DFT results

formula; space group; system; functional; remark; result
tetragonal HfPd2Si2; I4/mmm; -; DFT (PBEsol); -; formation energy -0.77 eV/atom
CuAl2-type AgIn2; -; -3% biaxial strain in the (110) plane; HSE06 hybrid DFT; doubtful; energy relative to the unstrained cell 6.665 meV/atom